First-principles data

With r2SCAN meta-GGA, we obtain for tetragonal GaPdCaGe2 in I4mm, tetragonal a shear modulus of 24.5 GPa, a Young's modulus of 66.9 GPa, a Poisson ratio of 0.36, a density of 6.08 g/cm³, a hydrostatic bulk modulus of 80.6 GPa and a universal anisotropy index of 0.15.
With r²SCAN with spin–orbit coupling, we obtain for rhombohedral InSc3Na4S8 in R-3m, rhombohedral a valence spin splitting of 0.00 meV, a valence spin splitting coefficient α of 0.00 eV Å, a conduction spin splitting of 0.00 meV and a conduction spin splitting coefficient α of 0.00 eV Å.
With r²SCAN+rVV10, we obtain for orthorhombic Ag2CsI3 in Pnma, orthorhombic a gap slope with pressure of -47.9 meV/GPa, a computed gap slope with log volume of 0.65 eV, a computed least direct gap slope with log volume of 0.65 eV and a hydrostatic bulk modulus of 13.5 GPa.
Calculations on tetragonal FeMn4V5 in P4/mmm, tetragonal with r2SCAN meta-GGA (remark: may be wrong, to judge by measurements) yield a Curie temperature of 2650 K, a mean field temperature of 3670 K, a Curie Weiss temperature of -6680 K and a magnon bandwidth of 934 meV.
With r2SCAN meta-GGA, we obtain for tetragonal CrTa2 in I4/mmm, tetragonal a computed band gap of 0.00 eV.
With r2SCAN meta-GGA, we obtain for tetragonal IrNa4O4 in I4/m, tetragonal a sizes of spin moments (with spin-orbit coupling, Ir) of 1.12 μB and a sizes of spin moments (with spin-orbit coupling, O) of 0.27 μB.
With r2SCAN meta-GGA, we obtain for tetragonal Pd6MnMg in I4mm, tetragonal (remark: metallic, and in good metals electrons carry most of the heat) a bulk over shear modulus of 3.10, a longitudinal sound speed of 4.67 km/s, a transverse sound speed of 2.22 km/s, a mean sound speed of 2.50 km/s, a Debye temperature of 301 K and a minimum lattice thermal conductivity of 0.83 W/(m K).
Calculations on monoclinic CuScSi in P21/m, monoclinic with r2SCAN meta-GGA yield an interband ε2 (3 eV) of 14 and an interband ε2 (5 eV) of 9.2.
With r²SCAN with spin–orbit coupling, we obtain for Fr2P3 in Fmmm a r2SCAN gap with the coupling of 1.01 eV.
With r²SCAN with spin–orbit coupling, we obtain for orthorhombic SiTe in Cmc21, orthorhombic a valence spin splitting of 69 meV, a conduction spin splitting of 35 meV and a conduction spin splitting coefficient α of 0.32 eV Å.
With r2SCAN meta-GGA, we obtain for hexagonal GaTi4AsN2 in P-6m2, hexagonal an interband ε2 (3 eV) of 13 and an interband ε2 (5 eV) of 10.
With r2SCAN meta-GGA, we obtain for La6Ag5Sb in Immm a mean Bader charge (La) of 1.28 e, a mean Bader charge (Ag) of -1.21 e and a mean Bader charge (Sb) of -1.61 e.
Calculations on tetragonal Ni2CoTi3 in P4/mmm, tetragonal with r2SCAN meta-GGA yield a nearest neighbours (Ti–Ni) of 2.52 Å and a nearest neighbours (Ti–Co) of 2.58 Å.
Calculations on Ba2Ga2Sn in C2/m with r2SCAN meta-GGA yield a formation energy of -0.59 eV/atom.
With r2SCAN meta-GGA, we obtain for tetragonal IrCo4 in I4/m, tetragonal a plasma frequency of 6.03 eV, a rms Fermi velocity of 4.85 ×10⁵ m/s, a resistivity times mean free path of 7.52 ×10⁻¹⁶ Ω m², a lowest plasma frequency of 5.93 eV, a highest plasma frequency of 6.22 eV and a resistivity times mean free path along best axis of 6.68 ×10⁻¹⁶ Ω m².
Calculations on orthorhombic Sn8ZnSr4 in Pmm2, orthorhombic with r2SCAN meta-GGA yield a resistivity times mean free path along worst axis of 171 ×10⁻¹⁶ Ω m².
With r²SCAN+rVV10 shifted to the HSE06 gap, we obtain for tetragonal CdHgRb2Cl6 in I4/m, tetragonal a refractive index at long wavelengths of 1.85, an electronic permittivity of 3.41, a refractive index at 589 nm of 1.91, a birefringence at long wavelengths of 0.016, a birefringence at 589 nm of 0.019 and an onset of direct absorption at 1 per μm of 3.32 eV.
With r2SCAN meta-GGA, we obtain for orthorhombic Pd2SrSi2 in Fddd, orthorhombic a width of hyperbolic range of 0.00 eV and a mean interband ε2 from 800 to 2500 nm of 36.
With r2SCAN meta-GGA, we obtain for cubic AlCuRhZr in F-43m, cubic a plasma frequency of 4.28 eV, a rms Fermi velocity of 4.13 ×10⁵ m/s and a resistivity times mean free path of 11.2 ×10⁻¹⁶ Ω m².
With r2SCAN meta-GGA, we obtain for rhombohedral CeLi3S3 in R-3, rhombohedral a nearest neighbours (Li–S) of 2.46 Å and a nearest neighbours (Ce–S) of 2.84 Å.
Calculations on monoclinic Al3ScN4 in Cm, monoclinic with r2SCAN meta-GGA yield a hole mass (at 4° from c) of 1.9 m_e, a hole mass (along b) of 5.7 m_e and a hole mass (at 4° from the normal to the bc plane) of 21 m_e.
Calculations on monoclinic GaTl3Na2Br6 in C2/m, monoclinic with r²SCAN+rVV10 yield a mean electron effective mass of 0.39 m_e.
Calculations on Sr4Nb2O9 in P1 with r2SCAN meta-GGA yield an energy above hull of 37 meV/atom, a cohesive energy of 6.19 eV/atom and a density of 5.23 g/cm³.
With r²SCAN shifted to the HSE06 gap, we obtain for monoclinic TiZr3Pb4O12 in Cm, monoclinic a refractive index at long wavelengths of 2.32, an electronic permittivity of 5.38, a refractive index at 589 nm of 2.40, a birefringence at long wavelengths of 0.058, a birefringence at 589 nm of 0.070 and a Abbe number of 22.